Simulation summary

PBEsol predicts that the CaRhCoP2 (100) surface (space group I-4m2) (film thickness 5.8 Å) has a magnetic moment of 0.00 μB per atom.

BEEF-vdW predicts that MnInSn (space group P4/mbm) has a magnetic moment of 0.75 μB per atom.

TM predicts that the Mn2Pd3 (001) surface (space group I4/mmm) (film thickness 15.5 Å) (remark: not the ground state) has a magnetic moment of 1.84 μB per atom.

PBEsol gives the Cr2GaC (11-20) surface (space group R-3m) (film thickness 5.7 Å) a magnetic moment of 0.54 μB per atom.

PBEsol gives the Ce2SeF4 (10-11) surface (space group R-3m) (film thickness 3.5 Å) a magnetic moment of 0.29 μB per atom.

r2SCAN gives Mn2Co3Ge (space group Cmmm) a magnetic moment of 1.57 μB per atom.

PBEsol gives Ir3Co (space group R-3m) a magnetic moment of 0.40 μB per atom.

HISS gives the Mn4AlSnC2 (11-20) surface (space group P-6m2) (film thickness 4.4 Å) (remark: not the ground state) a magnetic moment of 1.54 μB per atom.

PBEsol gives the VPd (100) surface (space group Pnma) (film thickness 13.8 Å) (remark: doubtful) a magnetic moment of 0.10 μB per atom.

HSEsol predicts that the Sr2UCu2S5 (010) surface (space group C2/m) (film thickness 3.9 Å) has a magnetic moment of 0.20 μB per atom.

PBEsol gives ordered Hf3.5Zr0.5V3Fe3W2 (space group R3m) a magnetic moment of 0.20 μB per atom.

PBEsol predicts that the Mn2TiSe4 (010) surface (space group Cm) (film thickness 3.5 Å) has a magnetic moment of 1.43 μB per atom.